DFT results

compound	system	functional	maximum restoring force on SiBr [eV/Å]	outward z-displacement of SiBr at the point of maximum force [Å]	SiBr exit angle relative to the normal as it clears the surface [°]	lateral KE of the ejected SiBr as it comes clear [eV]	internal kinetic energy E_kin,int of SiBr on clearing the surface [eV]	slab kinetic energy as SiBr clears the surface [eV]
initially bare Si(100), with buckled dimers (p(2×2)), then modified (added HBr: 3.4 per nm²)	recoil ejection of SiBr from the surface, kick along the outward normal to the group SiBr as a whole, which has 3 Si-Si bonds to the surface and whose Si lies 2.07 Å below the highest atom, 1.18 nm² cell at 0 K, one trajectory after a recoil of 19.03 eV	r2SCAN molecular dynamics	4.59	1.21	9	0.21	0.01	0.67